Q: What does HSE06 hybrid DFT give for an Ag dopant on a Sn site (AgSn) in SnCa$_{2}$Te$_{3}$ (space group C2/m) (substituted fraction x = 1/5)?
A: The calculated width of the largest electronic gap close to E$_{F}$ is 1.876 eV and the calculated gap between the highest occupied and lowest unoccupied levels is 0.000 eV.

Q: What does DFT (PBEsol) give for a (100) slab of CuAl2-type In$_{2}$Ag (film thickness 10.2 Å)?
A: The electron work function is 3.95 eV.